Computed values

We ran r²SCAN on Sr$_{3}$CaAg$_{8}$ in C2 and found that its shortest distance from Ag to its first shell of neighbours is 2.766 Å and its longest distance from Ag to its first shell of neighbours is 3.534 Å.
We ran r²SCAN on Pd$_{4}$Ag$_{5}$ in C2/m and found that its shortest distance from Ag to its first shell of neighbours is 2.801 Å and its longest distance from Ag to its first shell of neighbours is 2.866 Å.